crystal, case, theory, ΔBE(Al 2p3/2) vs. the substrate peak [eV]
"Al2O3(0001) (α phase, clean surface)", "surface Al atom (bonded to 3 O, and to O of the adsorbate; 0.3 Å above the adsorbate-free surface's top heavy atom) beside intact adsorbed H2O2, adsorption density 0.73 nm⁻²", HSE06 ΔSCF on r2SCAN+rVV10 geometries, 0.22